Task: estimate the GGA-PBEsol result for Nb2AsP (Pc) (under biaxial strain of +1.5% in the (001) plane).
Answer: longest distance from As to its first shell of neighbours 2.654 Å and strain normal to the (001) plane -1.527 %

Task: estimate the GGA-PBEsol result for Tl3AsSe2S (Cm) (under biaxial strain of +0.75% in the (001) plane).
Answer: longest distance from As to its first shell of neighbours 2.428 Å and strain normal to the (001) plane -0.831 %

Task: estimate the GGA-PBEsol result for Al7GaAs4Sb4 (Cm) (under biaxial strain of +3% in the (100) plane).
Answer: longest distance from As to its first shell of neighbours 2.560 Å and strain normal to the (100) plane -1.344 %

Q: What does GGA-PBEsol give for Ga6As3PSb2 (P1) (under biaxial strain of +3% in the (001) plane)?
A: The longest distance from As to its first shell of neighbours is 2.539 Å and the strain normal to the (001) plane is -1.335 %.